Calculated properties

- clean (001) face of ZrO₂ in the monoclinic phase, surface Zr atom (bonded to 6 O; 0.9 Å below the adsorbate-free surface's top heavy atom) beside reacted acetylacetone (enol) (split into C5H7O2 (on Zr) and H (on O)), coverage 0.93 per nm²: HSE06 ΔSCF on r2SCAN+rVV10 geometries (remark: its lab check passed, but had no case like this; the surface is metastable, as it has a lower form; other products may be lower; less sure for a transition metal in a compound) XPS chemical shift of Zr 3d5/2 from the substrate component -0.07 eV